Computed values

Fe₂CoNi (Pmmm, #47), (001) biaxial strain, ε∥ = +2%, ε⊥ = 0 | LDA | average nearest-neighbor distance ⟨dNN⟩ 2.394 Å | shortest Fe–neighbor distance in the first coordination shell 2.371 Å | d_max from Fe to its first coordination shell 2.470 Å
ReSSe, 2D sheet | PBEsol | average nearest-neighbor distance ⟨dNN⟩ 2.430 Å | height difference Δz between the highest and lowest atoms 3.439 Å | lattice parameter a 3.065 Å | average Re-site bond length (6 nearest neighbors) 2.471 Å
ordered SnS₁.₅Se₀.₅ (Cm, #8), (100) biaxial strain, ε∥ = +2.4%, ε⊥ = 0 | PBE+D3(BJ) | average nearest-neighbor distance ⟨dNN⟩ 2.632 Å | shortest Sn–neighbor distance in the first coordination shell 2.599 Å | d_max from Sn to its first coordination shell 2.732 Å
Al₂NP (R3m, #160), +1% strain along the [11̄00] axis, no transverse cell relaxation | r²SCAN | average nearest-neighbor distance ⟨dNN⟩ 2.028 Å | shortest P–neighbor distance in the first coordination shell 2.249 Å | d_max from P to its first coordination shell 2.341 Å
ordered MoSe₁.₅Te₀.₅ (P3m1, #156), +1% strain along the [112̄0] axis, no transverse cell relaxation | PBE+D3(BJ) | average nearest-neighbor distance ⟨dNN⟩ 2.562 Å | shortest Se–neighbor distance in the first coordination shell 2.528 Å | d_max from Se to its first coordination shell 2.546 Å
BaGd (Pm3̄m, #221), (001) biaxial strain, ε∥ = +2%, ε⊥ = 0 | LDA | average nearest-neighbor distance ⟨dNN⟩ 3.738 Å | shortest Gd–neighbor distance in the first coordination shell 3.738 Å | d_max from Gd to its first coordination shell 3.738 Å
In₂GaN₃ (P3m1, #156), [11̄00], [0001] shear strain component = +3% | LDA | average nearest-neighbor distance ⟨dNN⟩ 2.026 Å | shortest In–neighbor distance in the first coordination shell 2.098 Å | d_max from In to its first coordination shell 2.158 Å
Fe₃Sn (Pm3̄m, #221), keeping the Fe₃Ga lattice | PBEsol | average nearest-neighbor distance ⟨dNN⟩ 2.558 Å | average Sn-site bond length (12 nearest neighbors) 2.558 Å
ordered TiCl₁.₅Br₁.₅, 2D sheet, both in-plane lattice constants changed by +2% | PBEsol | average nearest-neighbor distance ⟨dNN⟩ 2.443 Å | height difference Δz between the highest and lowest atoms 3.025 Å | shortest Ti–neighbor distance in the first coordination shell 2.372 Å | d_max from Ti to its first coordination shell 2.591 Å
titanium orthosilicate (C2, #5), (001) biaxial strain, ε∥ = +1.5%, ε⊥ = 0 | PBEsol | average nearest-neighbor distance ⟨dNN⟩ 1.681 Å | shortest Ti–neighbor distance in the first coordination shell 1.816 Å | d_max from Ti to its first coordination shell 1.820 Å
YGe₂TaO₆ (Fm3̄m, #225), keeping the ScGe₂TaO₆ lattice | LDA | average nearest-neighbor distance ⟨dNN⟩ 2.089 Å | average Y-site bond length (6 nearest neighbors) 2.051 Å
PtCuAl (P3m1), on the lattice of NiCuAl | PBEsol | average nearest-neighbor distance ⟨dNN⟩ 2.446 Å | average Pt-site bond length (12 nearest neighbors) 2.602 Å
Ge₂Si (P3m1, #156), +2% strain along the [112̄0] axis, no transverse cell relaxation | r²SCAN | average nearest-neighbor distance ⟨dNN⟩ 2.420 Å | shortest Si–neighbor distance in the first coordination shell 2.399 Å | d_max from Si to its first coordination shell 2.433 Å
PtPdSnSi (Pmc2₁, #26), (010) biaxial strain, ε∥ = -1.5%, ε⊥ = 0 | PBEsol | average nearest-neighbor distance ⟨dNN⟩ 2.448 Å | shortest Pt–neighbor distance in the first coordination shell 2.468 Å | d_max from Pt to its first coordination shell 2.925 Å
ordered AlAs₀.₅Sb₀.₅ (R3m, #160), (101̄0) biaxial strain, ε∥ = +2.4%, ε⊥ = 0 | PBE | average nearest-neighbor distance ⟨dNN⟩ 2.577 Å | shortest Sb–neighbor distance in the first coordination shell 2.663 Å | d_max from Sb to its first coordination shell 2.747 Å
MoRu₃ (Imm2, #44), +1.5% strain along the [001] axis, no transverse cell relaxation | PBEsol | average nearest-neighbor distance ⟨dNN⟩ 2.652 Å | shortest Ru–neighbor distance in the first coordination shell 2.649 Å | d_max from Ru to its first coordination shell 2.761 Å
ordered W₀.₂₅Mo₀.₇₅ (Cmmm, #65), -4.5% strain along the [010] axis, no transverse cell relaxation | PBEsol | average nearest-neighbor distance ⟨dNN⟩ 2.637 Å | shortest W–neighbor distance in the first coordination shell 2.637 Å | d_max from W to its first coordination shell 2.725 Å
CrMoO₆, 2D sheet | PBE | average nearest-neighbor distance ⟨dNN⟩ 1.745 Å | height difference Δz between the highest and lowest atoms 6.850 Å | lattice parameter a 3.580 Å | lattice parameter b 3.638 Å | average Cr-site bond length (5 nearest neighbors) 1.793 Å
GeCrTe3 (R-3), +2% biaxial strain in the (0001) plane, other dimensions held | PBE+D3(BJ) | average nearest-neighbor distance ⟨dNN⟩ 2.611 Å | shortest Te–neighbor distance in the first coordination shell 2.628 Å | d_max from Te to its first coordination shell 2.764 Å
BiSbTe₃, 2D sheet, both in-plane lattice constants changed by +3.2% | LDA | average nearest-neighbor distance ⟨dNN⟩ 3.027 Å | height difference Δz between the highest and lowest atoms 7.165 Å | shortest Te–neighbor distance in the first coordination shell 2.962 Å | d_max from Te to its first coordination shell 3.206 Å
KLaTe₂ (R3̄m, #166), -3% strain along the [11̄00] axis, no transverse cell relaxation | PBEsol | average nearest-neighbor distance ⟨dNN⟩ 3.230 Å | shortest K–neighbor distance in the first coordination shell 3.418 Å | d_max from K to its first coordination shell 3.485 Å
YPdSb (F4̄3m, #216), keeping the YNiSb lattice | r²SCAN | average nearest-neighbor distance ⟨dNN⟩ 2.742 Å | average Pd-site bond length (8 nearest neighbors) 2.742 Å
CsAsBr₄ (Cmmm, #65), keeping the CsAsI₄ lattice | r²SCAN | average nearest-neighbor distance ⟨dNN⟩ 2.899 Å | average distance from the Br site to the atoms in its nearest-neighbour shell 2.746 Å
K₂InAs (P6₃/mmc, #194), keeping the K₂NaAs lattice | PBEsol | average nearest-neighbor distance ⟨dNN⟩ 3.241 Å | average In-site bond length (3 nearest neighbors) 3.064 Å